Computed values

Pt3Hg (Pm-3m), -0.8% biaxial strain in the (111) plane / LDA / volume 15.6 Å³/atom
GaB2Sb3 (P3m1, No. 156) / GGA-PBE / density 5.808 g/cm³ / mean distance to the nearest neighbour 2.344 Å / lattice constant a 3.918 Å / lattice constant c 9.821 Å / mean distance from the B site to its 4 nearest neighbours 2.351 Å